diamond cubic silicon [Fd-3m], migration of the W interstitial, path: the lowest for long-range travel, charge 0 by DFT-PBEsol (remark: a change of spin could lower the barrier) -> migration energy barrier 2.49 eV
ZrAl [Cmcm], Al monovacancy (V(Al)) by RPBE (remark: the same calculation in r2SCAN missed its lab check on diffusion in compounds) -> migration energy along a 1.92 eV, Ea for diffusion ∥ a, including the formation energy, stoichiometric material at 300 °C 3.92 eV, c-axis migration barrier 0.95 eV, c-axis diffusion activation energy Q, E_f + Em, stoichiometric composition at 300 °C 2.94 eV
β-silicon nitride [P63/m], migration of the O interstitial, path: the lowest for long-range travel along one line, charge -2 by hybrid DFT (HSE06) (remark: not checked against measurements) -> migration energy barrier 0.56 eV
the Sc vacancy on Sc-terminated C15 Al2Sc(100), ideal cut, lowest-energy termination by RPBE (remark: the same calculation in r2SCAN missed its lab check on pure metals' adatoms; may include the magnetism of the slab's underside; uses lower magnetic states in which it wasn't relaxed; this ideal face wouldn't be stable in equilibrium) -> migration energy along the faster of two perpendicular surface directions 1.89 eV, Em (slower of two perpendicular surface axes) 2.74 eV
fluorite-type CoSi2 [Fm-3m], Re migration by the vacancy mechanism, path: the lowest for long-range travel, on Co's site, paired with a vacancy of Co by DFT (r2SCAN) (remark: not checked against measurements) -> migration energy barrier 2.50 eV, pressure derivative of the migration barrier, dE_m/dP 4.1 Å³, lowest slope of migration energy vs. tensile biaxial strain in the (001) plane among hop orientations -148 meV/%, rate of change of the diffusion barrier with equibiaxial tensile strain in the (001) plane, highest value over orientations 52 meV/%, minimum strain derivative of the migration barrier over orientations, uniaxial stress along [100] (tensile strain positive) -70 meV/%, maximum strain derivative of the migration barrier over orientations, uniaxial stress along [100] (tensile strain positive) 55 meV/%
the Rh adatom on fcc Rh(331), in a larger cell of 180 sites, ideal cut by RPBE (remark: the same calculation in r2SCAN missed its lab check; a lower path may exist) -> Em⊥, migration barrier perpendicular to the [-110] direction 1.12 eV
HfZrO4 [Pc], H migration by the interstitial mechanism, an ordered alloy, path: the lowest for long-range travel along one line, charge -1 by hybrid DFT (HSE06) (remark: not checked against measurements) -> migration energy barrier 0.83 eV
HfAl [Cmcm], Hf_Al–V_Al defect complex by DFT (r2SCAN) (remark: this method missed its lab check on diffusion in compounds; uses lower magnetic states in which it wasn't relaxed) -> migration energy along a 1.43 eV, Ea for diffusion ∥ a, including the formation energy, stoichiometric material at 300 °C 4.81 eV, c-axis migration barrier 0.95 eV, c-axis diffusion activation energy Q, E_f + Em, stoichiometric composition at 300 °C 4.33 eV
IrO2 [P42/mnm], W migration by the interstitial mechanism by optB86b-vdW on r2SCAN geometries (remark: not checked against measurements) -> activation energy for migration in the [001] direction 0.95 eV, 3D migration barrier 1.24 eV, solution energy at the highest saddle point, relative to bulk W 3.49 eV, relative energy of the true interstitial configuration, referenced to the most stable configuration with the atom on a host site 0.26 eV, migration barrier for purely interstitial diffusion, without occupying a host lattice site 0.70 eV
NiSi [Pnma], Na migration by the vacancy mechanism, on Si's site, paired with a vacancy of Si, axes b < a < c by PBEsol on r2SCAN geometries (remark: not checked against measurements; activation energies built on it missed their lab check) -> activation energy for migration in the [010] direction 1.58 eV, upper bound on the 3D migration barrier 1.85 eV, highest transition-state energy among the impurity hops, referenced to the ground-state impurity–vacancy complex 0.23 eV
Mo2N (dimolybdenum nitride) [I41/amd], vacancy-mediated migration of Ni, replacing molybdenum, with a molybdenum-site vacancy as its partner by PBEsol on r2SCAN geometries (remark: not checked against measurements; the host's order may not be its lowest; the perfect host can distort, which makes this less sure; a lower path may be missing; activation energies built on it missed their lab check) -> activation energy for migration in the [100] direction 2.59 eV, upper bound on the 3D migration barrier 2.59 eV, highest transition-state energy among the impurity hops, referenced to the ground-state impurity–vacancy complex 0.69 eV
Ti5Si3 (pentatitanium trisilicide) [P63/mcm], migration of the Co interstitial by DFT (r2SCAN) (remark: not checked against measurements) -> activation energy for migration in the [001] direction 0.52 eV, upper bound on the 3D migration barrier 2.28 eV, solution energy at the highest saddle point, relative to bulk Co 1.22 eV
the Al adatom on Al-terminated fluorite PtAl2(111), ideal cut, lowest-energy termination by DFT (r2SCAN) (remark: this method missed its lab check on pure metals' adatoms) -> migration energy barrier 0.95 eV, Q (E_f + Em) for the stoichiometric crystal at 300 °C 1.27 eV
ZrN (zirconium nitride) [Fm-3m], vacancy-mediated migration of W, replacing zirconium, with a zirconium-site vacancy as its partner by PBEsol on r2SCAN geometries (remark: not checked against measurements; activation energies built on it missed their lab check) -> 3D migration barrier 4.15 eV, highest transition-state energy among the impurity hops, referenced to the ground-state impurity–vacancy complex 4.15 eV
V2N [P-31m], Al migration by the interstitial mechanism by DFT (r2SCAN) (remark: not checked against measurements) -> migration barrier within the (001) plane 1.69 eV, 3D migration barrier 1.84 eV, solution energy at the highest saddle point, relative to bulk Al 6.97 eV
C54-titanium disilicide, diffusion of Si-site Ge via Si vacancies, path: the lowest for long-range travel along one line by DFT-PBEsol (remark: not checked against measurements) -> migration energy barrier 0.77 eV
Lu vacancy on the Si-terminated (110) surface of CrB-type LuSi, unreconstructed, termination with the lowest surface energy by DFT-PBEsol (remark: the same calculation in r2SCAN missed its lab check on pure metals' adatoms; its lowest form is 2 × Si vacancy plus Lu vacancy plus 2 × Si adatom; a lower path may exist; a lower form of the defect may exist; uses lower magnetic states in which it wasn't relaxed) -> migration energy barrier in the [001] direction 2.35 eV, diffusion activation energy parallel to [001], including the defect formation energy, for the stoichiometric crystal at 300 °C 3.55 eV, Em along [001] (from the lowest metastable state on the path) 1.29 eV, Em⊥, migration barrier perpendicular to the [001] direction 4.35 eV, total activation energy of diffusion (E_form + E_mig), direction perpendicular to [001], stoichiometric crystal at 300 °C 5.55 eV, transition-state energy relative to the unreconstructed defect for migration perpendicular to [001] 3.29 eV
HfSi2 (hafnium disilicide) [Cmcm], interstitial Si (Si(i)) by DFT-PBEsol (remark: the same calculation in r2SCAN missed its lab check on diffusion in compounds) -> migration energy along a 0.81 eV, Ea for diffusion ∥ a, including the formation energy, stoichiometric material at 300 °C 4.30 eV, migration barrier along b 1.34 eV, total diffusion barrier along the b axis including defect formation, at stoichiometry and 300 °C 4.83 eV, c-axis migration barrier 0.87 eV, c-axis diffusion activation energy Q, E_f + Em, stoichiometric composition at 300 °C 4.36 eV
HfSiO4 [I41/amd], H migration by the interstitial mechanism, path: the lowest for long-range travel along one line, charge +1 by DFT-PBEsol (remark: not checked against measurements) -> migration energy barrier 0.29 eV, pressure derivative of the migration barrier, dE_m/dP 0.2 Å³, dE_m/dε for in-plane biaxial strain, (001) plane (ε > 0 in tension) 7 meV/%, minimum strain derivative of the migration barrier over orientations, uniaxial stress along [100] (tensile strain positive) 2 meV/%, maximum strain derivative of the migration barrier over orientations, uniaxial stress along [100] (tensile strain positive) 4 meV/%
TaC (tantalum carbide) [Fm-3m], migration of the Ni interstitial by HSE06 on r2SCAN geometries (remark: not checked against measurements; a hybrid on so coarse a k-mesh is unreliable in a metal) -> 3D migration barrier 2.64 eV
CaSi (calcium monosilicide) [Cmcm], Si monovacancy (V(Si)) by RPBE (remark: the same calculation in r2SCAN missed its lab check on diffusion in compounds) -> c-axis migration barrier 0.60 eV, c-axis diffusion activation energy Q, E_f + Em, stoichiometric composition at 300 °C 1.83 eV
C (carbon) [Fd-3m], migration of the Br interstitial, path: the lowest for long-range travel, charge -1 by hybrid DFT (HSE06) (remark: depends on the cell's size) -> migration energy barrier 5.73 eV
Al2Y [Fd-3m], Y_Al–V_Al defect complex by RPBE (remark: the same calculation in r2SCAN missed its lab check on diffusion in compounds) -> migration energy barrier 1.28 eV, diffusion activation energy Q, E_f + Em, stoichiometric composition at 300 °C 4.10 eV
Cu (copper) [Fm-3m], diffusion of Cu-site Al via Cu vacancies, path: the lowest for long-range travel by DFT-PBEsol -> migration energy barrier 0.78 eV
Pd2Al3 [P-3m1], interstitial Pd (Pd(i)) by DFT-PBEsol (remark: the same calculation in r2SCAN missed its lab check on diffusion in compounds; a lower path may exist) -> c-axis migration barrier 4.68 eV, c-axis diffusion activation energy Q, E_f + Em, stoichiometric composition at 300 °C 5.15 eV
germanium-I, diffusion of Ge-site Te via Ge vacancies, path: the lowest for long-range travel, charge -2 by hybrid DFT (HSE06) -> migration energy barrier 1.32 eV
AuAl2 (purple plague) [Fm-3m], paired Au and Al vacancies by RPBE (remark: the same calculation in r2SCAN missed its lab check on diffusion in compounds; a lower path may exist) -> migration energy barrier 0.96 eV, diffusion activation energy Q, E_f + Em, stoichiometric composition at 300 °C 3.88 eV
Ta2N [P-31m], Ti migration by the vacancy mechanism, on Ta's site, paired with a vacancy of Ta by optB86b-vdW on r2SCAN geometries (remark: not checked against measurements; activation energies built on it missed their lab check) -> migration barrier within the (001) plane 3.42 eV, upper bound on the 3D migration barrier 4.01 eV, highest transition-state energy among the impurity hops, referenced to the ground-state impurity–vacancy complex 3.42 eV
Ir [Fm-3m], Hf migration by the vacancy mechanism, on Ir's site, paired with a vacancy of Ir by DFT (r2SCAN) (remark: not checked against measurements) -> 3D migration barrier 2.54 eV, highest transition-state energy among the impurity hops, referenced to the ground-state impurity–vacancy complex 1.69 eV, solute–vacancy binding energy (positive = attractive) 0.03 eV
Al adatom on Al/La-terminated C15 Al2La(111), top atoms rearranged into the most stable geometry found in the bulk-terminated surface cell by DFT-PBEsol (remark: the same calculation in r2SCAN missed its lab check on pure metals' adatoms) -> migration energy barrier 1.31 eV, Q (E_f + Em) for the stoichiometric crystal at 300 °C 1.53 eV
TiAlN2 [I41/amd], migration of the Mn interstitial, ordered phase of the alloy by PBEsol on r2SCAN geometries (remark: not checked against measurements) -> 3D migration barrier 0.66 eV, solution energy at the highest saddle point, relative to bulk Mn 8.00 eV
HfN (hafnium nitride) [Fm-3m], migration of the Ru interstitial by HSE06 on r2SCAN geometries (remark: not checked against measurements; sensitive to the numerical settings; a hybrid on so coarse a k-mesh is unreliable in a metal) -> 3D migration barrier 0.35 eV